DFT results

HISS predicts that Nb_Hf–V_O in baddeleyite-type HfO2 (on the O site with 3 Hf neighbours at a mean 2.08 Å, net spin 0 μB at charge +3 and 1 μB at charge +2) (remark: the pair isn't bound at some charges; the host also self-traps holes; such values missed their lab check) has a full width at half maximum of the emission band at 0 K for hole capture at charge +2 of 0.57 eV.